DFT results

According to HSE06, Al3BAs3Sb in No. 38 has a computed lowest direct band-gap energy E_dir of 1.437 eV.
At the PBEsol level, Mg6GeO8 in No. 225 ((001) biaxial strain, ε = +1.6%) (remark: doubtful) shows a hole effective mass (harmonic mean over directions) of 1.194 mₑ.
At the HSE06 level, Sr3NbN3 in No. 63 shows a computed E_gap of 1.57 eV.
According to r2SCAN, Ni8CuAg in No. 83 has an electronic density of states near the Fermi level (within about 0.2 eV) of 1.030 states/eV per atom, a spin polarization near EF of -66.28 % and a highest spin moment of any atom of 0.730 μ_B.
According to PBEsol, LiGe2P3 in No. 9 (remark: doubtful: it relaxed to a cell whose proportions differ from the given one's by over 8%) has a volume per atom of 20.0 A^3/atom.
At the PBEsol level, Mn5Ga2Si in No. 139 (remark: doubtful: the cells may be in different spin or electronic states, so their differences needn't come from the stated change) shows a unit cell dimension a of 3.716 angstrom, a cell parameter along the c axis of 13.85 angstrom, a density of 7.678 g/cc and an average nearest-neighbour interatomic distance of 2.508 angstrom.
According to OFR2, VNi2Ge in No. 139 (remark: doubtful: it includes the strain energy of another functional's geometry) has an E_f of -0.22 eV/atom.
According to PET-OMAD-S+D3(BJ) (machine-learned potential), C12H14N4O6Zn in No. 2 has a lowest q = 0 optical phonon frequency ν_opt (minus sign if imaginary) of 35.92 1/cm.